DFT results

We ran DFT (PBEsol) on the (11-20) surface of GaAl2As2Sb [P3m1] (6.2 Å film) and found that its mean distance to the nearest neighbour is 2.488 Å, its distance between the film's outermost nuclei is 4.965 Å and its shortest distance between two atoms is 2.436 Å.
We ran r2SCAN meta-GGA on the CoNiCuAl₃(010) surface [Amm2] (6.1 Å thick) and found that its mean distance to the nearest neighbour is 2.446 Å, its distance between the film's outermost nuclei is 4.519 Å and its shortest distance between two atoms is 2.374 Å.
When a sheet of PbCdBr4 [P2/m] (2 layers) is calculated with rev-vdW-DF2, the mean distance to the nearest neighbour is 2.859 Å, the height between the outermost atoms is 9.682 Å and the mean spacing of the layers is 6.319 Å.
When the ordered InP₀.₂As₀.₄Sb₀.₄(11-20) surface [R3m] (8.9 Å thick) is calculated with DFT (PBE), the mean distance to the nearest neighbour is 2.690 Å, the distance between the film's outermost nuclei is 7.839 Å and the shortest distance between two atoms is 2.549 Å.
We ran rev-vdW-DF2 on a sheet of FeBi2Se4 [R-3m] (2 layers) and found that its mean distance to the nearest neighbour is 2.768 Å, its height between the outermost atoms is 22.85 Å and its mean spacing of the layers is 12.81 Å.
We ran PBE+D3(BJ) on a 2D slab of MoSeTe [P2₁/m] (1 ML) and found that its mean distance to the nearest neighbour is 2.608 Å, its height between the outermost atoms is 3.736 Å, its lattice constant a is 3.246 Å and its lattice constant b is 6.290 Å.
When the ordered Hf₀.₅Ti₀.₅O₂(100) surface [I-4m2] (5.8 Å thick) is calculated with DFT (PBEsol), the mean distance to the nearest neighbour is 1.888 Å, the distance between the film's outermost nuclei is 4.796 Å and the shortest distance between two atoms is 1.741 Å.
When the (001) surface of NiFe [Pmma] (12.9 Å film) is calculated with DFT (PBEsol), the mean distance to the nearest neighbour is 2.444 Å, the distance between the film's outermost nuclei is 11.26 Å and the shortest distance between two atoms is 2.413 Å.
We ran DFT (PBEsol) on the rutile-type SiO₂(001) surface (6.7 Å thick) and found that its mean distance to the nearest neighbour is 1.714 Å, its distance between the film's outermost nuclei is 5.636 Å and its shortest distance between two atoms is 1.669 Å.
We ran DFT (PBE) on a film, in (010) orientation, of TiRe (roughly 9 Å in thickness, a {110} face of the cubic parent, outermost titanium substituted with hafnium) and found that its mean distance to the nearest neighbour is 2.651 Å, its height between the outermost atoms is 7.466 Å and its distance from a replaced site to the nearest atom of the rest of the film is 2.704 Å.
We ran DFT (PBE) on the ordered Sn₀.₅Ge₀.₅O₂(010) surface [Cmmm] (10.0 Å thick) and found that its mean distance to the nearest neighbour is 1.957 Å, its distance between the film's outermost nuclei is 9.129 Å and its shortest distance between two atoms is 1.873 Å.
We ran DFT (PBE) on the TiTaCAl(11-20) surface [R3m] (7.7 Å thick) and found that its mean distance to the nearest neighbour is 2.263 Å, its distance between the film's outermost nuclei is 6.157 Å and its shortest distance between two atoms is 2.036 Å.
When the PdSe₂(100) surface [Pa-3] (6.2 Å thick) is calculated with DFT (PBE), the mean distance to the nearest neighbour is 2.490 Å, the distance between the film's outermost nuclei is 4.835 Å and the shortest distance between two atoms is 2.460 Å.
When the Bi₂O₂S(100) surface [I4/mmm] (3.8 Å thick) is calculated with DFT (PBEsol), the mean distance to the nearest neighbour is 2.246 Å, the distance between the film's outermost nuclei is 2.175 Å and the shortest distance between two atoms is 2.100 Å.
We ran DFT (PBEsol) on the Ba₂N(11-20) surface [R-3m] (3.9 Å thick) and found that its mean distance to the nearest neighbour is 2.486 Å, its distance between the film's outermost nuclei is 2.363 Å and its shortest distance between two atoms is 2.486 Å.
We ran DFT (PBEsol) on the HfNiSi₂(100) surface [Pmn2₁] (3.8 Å thick) and found that its mean distance to the nearest neighbour is 2.386 Å, its distance between the film's outermost nuclei is 2.301 Å and its shortest distance between two atoms is 2.279 Å.
We ran DFT (PBEsol) on the (100) surface of TiCd [P4/nmm] (5.7 Å film) and found that its mean distance to the nearest neighbour is 2.745 Å, its distance between the film's outermost nuclei is 4.263 Å and its shortest distance between two atoms is 2.630 Å.
We ran DFT (PBE) on the TaInS₂(11-20) surface [P-6m2] (8.3 Å thick) and found that its mean distance to the nearest neighbour is 2.550 Å, its distance between the film's outermost nuclei is 6.922 Å and its shortest distance between two atoms is 2.329 Å.
When the B2 PdIn(110) surface (9.2 Å thick) is calculated with DFT (PBEsol), the mean distance to the nearest neighbour is 2.750 Å, the distance between the film's outermost nuclei is 7.139 Å and the shortest distance between two atoms is 2.698 Å.
When the SrPbCl₄(11-20) surface [R-3m] (10.0 Å thick) is calculated with DFT (PBE), the mean distance to the nearest neighbour is 2.845 Å, the distance between the film's outermost nuclei is 8.256 Å and the shortest distance between two atoms is 2.726 Å.
When the zircon-type LuPO₄(110) surface [I4₁/amd] (4.8 Å thick) is calculated with DFT (PBEsol), the mean distance to the nearest neighbour is 1.662 Å, the distance between the film's outermost nuclei is 4.251 Å and the shortest distance between two atoms is 1.534 Å.
We ran DFT (PBEsol) on the half-Heusler ZrCoBi(110) surface (4.3 Å thick) and found that its mean distance to the nearest neighbour is 2.419 Å, its distance between the film's outermost nuclei is 2.811 Å and its shortest distance between two atoms is 2.277 Å.
When the (111) facet of cuprite (Cu₂O) (7.5 Å thick) is calculated with DFT (PBE), the mean distance to the nearest neighbour is 1.858 Å, the distance between the film's outermost nuclei is 6.273 Å and the shortest distance between two atoms is 1.838 Å.
We ran DFT (PBEsol) on the CaCO(100) surface [I4mm] (9.0 Å thick) and found that its mean distance to the nearest neighbour is 1.645 Å, its distance between the film's outermost nuclei is 7.543 Å and its shortest distance between two atoms is 1.231 Å.